Calculated properties

Q: What does PBE give for a (111)-oriented cubic W-Ni compound W₃Ni surface in Pm-3m (slab thickness = 8.9 Å)?
A: The electron work function is 5.00 eV.

Task: estimate the PBE result for a (10-10)-oriented rhombohedral zirconium tantalum carbide ZrTaC₂ surface in R-3m (slab thickness = 4.6 Å).
Answer: electron work function 4.19 eV

Q: What does revPBE give for a (100) film of GeTe (about 12 Å thick, with Pb for the outermost Ge)?
A: The electron work function is 5.28 eV.

Q: What does PBEsol give for a (010)-oriented orthorhombic WMoGeSi₃ surface in Amm2 (slab thickness = 4.6 Å)?
A: The electron work function is 4.47 eV.

Task: estimate the r²SCAN result for a (100)-oriented tetragonal Pt-Cu-Al compound PtCuAl₄ surface in I422 (slab thickness = 12.3 Å).
Answer: electron work function 4.37 eV

Task: estimate the PBE+D3(BJ) result for an isolated sheet of monoclinic TaPtAs₂Br₂ in Pm (2-layer stack) (remark: doubtful).
Answer: electron work function 4.92 eV

Task: estimate the PBEsol result for a (11-20)-oriented hexagonal Ge₃C surface in P-6m2 (slab thickness = 5.4 Å).
Answer: electron work function 4.62 eV

Task: estimate the WC result for a (001) film of Cu (about 14 Å thick).
Answer: electron work function 4.65 eV

Task: estimate the r²SCAN result for a (11-20)-oriented hexagonal niobium molybdenum nitride NbMoN₂ surface in P-6m2 (slab thickness = 7.2 Å).
Answer: electron work function 4.31 eV

Q: What does PBE give for a (100)-oriented tetragonal lanthanum palladium antimonide LaPd₂Sb₂ surface in P4/nmm (slab thickness = 4.7 Å)?
A: The electron work function is 4.23 eV.

Task: estimate the PBEsol result for a (001)-oriented orthorhombic PtSi surface (slab thickness = 5.9 Å).
Answer: electron work function 4.79 eV
As measured, PtSi (Pnma) has a work function of 4.97 eV.

Q: What does PBEsol give for a (100)-oriented orthorhombic ordered W₀.₅Mo₀.₅ surface in Cmmm (slab thickness = 4.7 Å)?
A: The electron work function is 4.23 eV.